First-principles data

| crystal | space group | case | method | remark | result |
|---|---|---|---|---|---|
| MgSc2Ir | P4/mmm | - | MS2 | - | D(E) averaged from about 0.2 eV below to about 0.2 eV above EF 0.566 states/eV per atom; mean Fermi speed 4.127 10⁵ m/s |
| HfTi3C3Si | R3m | - | r²SCAN+SOC | - | D(E) averaged from about 0.2 eV below to about 0.2 eV above EF 0.270 states/eV per atom |
| 2H-NbS2 | - | - | r²SCAN+D3(BJ) | - | D(E) averaged from about 0.2 eV below to about 0.2 eV above EF 0.883 states/eV per atom |
| Rh3Li2 | R-3m | - | optB86b-vdW | - | D(E) averaged from about 0.2 eV below to about 0.2 eV above EF 0.959 states/eV per atom |
| MnCo3Pd2Ni2 | P-4m2 | - | PBEsol | - | D(E) averaged from about 0.2 eV below to about 0.2 eV above EF 0.959 states/eV per atom; degree of spin polarisation around EF -53.74 %; maximum site-projected spin moment 3.427 μ_B; magnetocrystalline anisotropy energy (positive for an easy axis) 0.020 meV per atom; MCA energy density (+ easy axis, − easy plane) 0.270 MJ/m³; orbital contribution to the magnetic moment of the most magnetic element 0.009 μ_B |
| TaW4Ru4 | I4/mmm | - | LDA | - | D(E) averaged from about 0.2 eV below to about 0.2 eV above EF 1.005 states/eV per atom |
| Mn2PtPdNi2 | P4/mmm | - | PBEsol | - | D(E) averaged from about 0.2 eV below to about 0.2 eV above EF 1.042 states/eV per atom; degree of spin polarisation around EF -18.39 %; modulus of rigidity (Hill average) 64.95 GPa; E_VRH 174.1 GPa; stiffness matrix element C11 277.6 GPa; stiffness matrix element C12 112.7 GPa |
| NbIrGa5 | P4/mmm | on the lattice of ZrIrGa5 | mBEEF | doubtful: the cell isn't fully relaxed | D(E) averaged from about 0.2 eV below to about 0.2 eV above EF 0.472 states/eV per atom |